Calculated properties

r2SCAN+rVV10 predicts that Cs2AlBS4 (space group No. 70) has an average atomic basin volume of cesium from Bader analysis of 38.4 Å3, an average atomic basin volume of aluminum from Bader analysis of 5.0 Å3, an average atomic basin volume of boron from Bader analysis of 4.2 Å3 and an average atomic basin volume of sulfur from Bader analysis of 34.3 Å3.
r2SCAN predicts that Ca2PdGa3Al4 (space group No. 115) has a mean ε2 over 800–2500 nm (interband only, no Drude term) of 26.
r2SCAN predicts that Y2PtZn3 (space group No. 25) has a heat of formation of -0.71 eV per atom.
r2SCAN gives Ta6Nb (space group No. 148) a K0 of 198 GPa.